CaSbAsO6 in P312 | SCAN | hole effective mass m_h* harmonically averaged over directions 3.628 mₑ
C7H3ClN2O2 in #2, P = 4.5 GPa | DFT-LDA (remark: doubtful) | hole effective mass m_h* harmonically averaged over directions 2.663 mₑ
C5FeO5 in #15 | r2SCAN+rVV10 (remark: doubtful) | hole effective mass m_h* harmonically averaged over directions 5.989 mₑ
Ba3GeSe4 in #123 | r2SCAN meta-GGA | hole effective mass m_h* harmonically averaged over directions 0.349 mₑ | median optical transition energy 3.664 eV
rubidium tantalum chloride RbTaCl6 in #166 | LMBJ | hole effective mass m_h* harmonically averaged over directions 3.123 mₑ
Pb2Hf7O16 in R-3 | DFT (PBEsol) (remark: doubtful) | hole effective mass m_h* harmonically averaged over directions 1.016 mₑ
Mg2Cd8SeSTe8 in #1, P = 6 GPa | r2SCAN meta-GGA | hole effective mass m_h* harmonically averaged over directions 0.286 mₑ
CdBaSeTe in #160 | r2SCAN meta-GGA (remark: doubtful) | hole effective mass m_h* harmonically averaged over directions 0.592 mₑ
C5FeSe5 in C2/c, +2% biaxial strain in the (100) plane | rVV10 | hole effective mass m_h* harmonically averaged over directions 1.138 mₑ | energy relative to the unstrained structure 0.868 meV atom⁻¹ | mean in-plane stress (negative in compression) 0.280 GPa
As2S2Se in #160, under biaxial strain of -0.5% in the (0001) plane | r2SCAN+D3(BJ) (remark: doubtful) | hole effective mass m_h* harmonically averaged over directions 1.200 mₑ
CaGe2S3 in I4/mmm, on the lattice of CaSn2S3 | GLLB-SC | hole effective mass m_h* harmonically averaged over directions 0.238 mₑ
CdZnCaSeO6 in #146 | DFT-LDA | hole effective mass m_h* harmonically averaged over directions 3.973 mₑ
Mo3WS7Te in #156 | r2SCAN+D3(BJ) | hole effective mass m_h* harmonically averaged over directions 1.193 mₑ
AgSbF6 in #225 | DFT (PBEsol) (remark: doubtful) | hole effective mass m_h* harmonically averaged over directions 2.283 mₑ
HgNaN3O6 in #146 | DFT-LDA (remark: doubtful) | hole effective mass m_h* harmonically averaged over directions 2.039 mₑ
CsScSe2O8 in #164, cell parameters taken from ScTlSe2O8 | r2SCAN meta-GGA (remark: doubtful: two programs disagree under PBEsol) | hole effective mass m_h* harmonically averaged over directions 2.868 mₑ
MgBe2Zn3Te6 in P3m1 | r2SCAN+D3(BJ) | hole effective mass m_h* harmonically averaged over directions 0.361 mₑ
strontium calcium thallium oxide SrCa2Tl4O9 in #155 | r2SCAN meta-GGA (remark: doubtful) | hole effective mass m_h* harmonically averaged over directions 1.672 mₑ
AlGa2As2P in #156 | DFT (PBEsol) | hole effective mass m_h* harmonically averaged over directions 0.180 mₑ | Voigt–Reuss–Hill shear modulus 43.65 GPa | isotropic Young's modulus in the Voigt–Reuss–Hill (VRH) scheme 109.7 GPa | single-crystal elastic constant C11 139.3 GPa | single-crystal elastic constant C12 49.45 GPa
Ca3SnHf2O9 in P4/mmm, at 1.5 GPa | r2SCAN meta-GGA | hole effective mass m_h* harmonically averaged over directions 1.354 mₑ
lithium platinum bromide Li2PtBr6 in #225 | r2SCAN meta-GGA (remark: doubtful) | hole effective mass m_h* harmonically averaged over directions 1.024 mₑ
S in #15, under biaxial strain of -0.75% in the (100) plane | rev-vdW-DF2 | hole effective mass m_h* harmonically averaged over directions 1.990 mₑ | energy relative to the unstrained structure 0.190 meV atom⁻¹ | mean in-plane stress (negative in compression) -0.109 GPa
calcium scandium oxide CaSc2O4 in #62, +4.5% uniaxial deformation along [010] | r2SCAN meta-GGA | hole effective mass m_h* harmonically averaged over directions 1.767 mₑ | energy relative to the unstrained structure 20.59 meV atom⁻¹ | tension-positive uniaxial stress 12.27 GPa
Rb2LaLuTe4 in P2/m | vdW-DF-cx | hole effective mass m_h* harmonically averaged over directions 0.371 mₑ